Calculated properties

crystal  space group  case  observed  theory  remark  result
Ge3SiTe4  Pmn21  -  -  HSE06 with spin-orbit coupling where it matters, at 300 K  -  m*_DOS,h (HSE06) 0.26 mₑ
monoclinic Mg2TeO5  C2/c, No. 15  -  -  DFT-r2SCAN  -  volume 11.1 Å3/atom
wurtzite lithium iodide  -  (10-10) surface, atoms: as cut  LiI (Fm-3m): ionisation energy = 7.3 eV (photoemission threshold), electron affinity = 1.4 eV  r2SCAN+rVV10  -  semilocal IP 6.18 eV; semilocal electron affinity χ = E_vac − E_C 1.15 eV
monoclinic Ga7AlSe20  Cm, No. 8  (10-1) surface  -  r2SCAN+rVV10  may be polar  γ_surf 0.25 J/m²
tetragonal Sc2CuSe  P4/nmm, No. 129  -  -  r2SCAN+rVV10  -  magnetization M 0.00 μB/atom
Ba2Mg7  R-3m  (10-11) surface  -  DFT-r2SCAN  -  γ_surf 0.59 J/m²
LaNiP  P63/mmc  -  -  DFT-r2SCAN  -  enthalpy of formation -1.26 eV atom⁻¹
PdAg6  R-3m  -  -  DFT-PBEsol  -  density 10.90 g/cc; energy relative to the most stable decomposition products 41 meV atom⁻¹; electronic density of states at the Fermi level N(E_F) 0.28 per eV per atom
tetragonal Rb2AgLuF6  I4/m, No. 87  -  -  DFT-r2SCAN  -  shear modulus of elasticity 7 GPa; E-modulus 20 GPa
monoclinic Ag2CdGeTe2Se2  C2, No. 5  (101) surface, slab: large  -  the study of adsorption in HSE06+D4 (starting from r2SCAN+rVV10's structures)  -  CO adsorption energy (HSE06+D4) -0.27 eV
tetragonal Cd4TeSeS2  I-42m, No. 121  -  -  the study of doping limits (r2SCAN+rVV10, against HSE06's band edges)  -  n-type Fermi-level limit below E_C -0.75 eV; p-type pinning energy relative to the VBM -0.05 eV
rhombohedral CuGeAsTe  R3m, No. 160  -  -  DFT-r2SCAN  -  density 5.73 g/cc; energy relative to the most stable decomposition products 49 meV atom⁻¹; cohesion energy 3.28 eV atom⁻¹; electronic density of states at the Fermi level N(E_F) 0.25 per eV per atom
monoclinic Ga2(SO4)(TeO3)(OH)2  P2_1/m, No. 11  -  -  a fit to the RPA's screening (on r2SCAN's bands)  -  inverse screening length 1.38 Å⁻¹
trigonal PbGe2O6  P-31m, No. 162  -  -  DFT-r2SCAN  -  magnetization M 0.00 μB/atom
cubic Mn7Fe  Fm-3m, No. 225  (111) surface  -  DFT-r2SCAN  on the Mn3Fe side of (111), C next to Mn, H to Fe and Mn  final-state energy for CH4 dissociation onto adjacent sites (r2SCAN) -0.30 eV
tetragonal AgCuHgGeS4  I-4, No. 82  -  -  DFT-r2SCAN  -  enthalpy of formation -0.33 eV atom⁻¹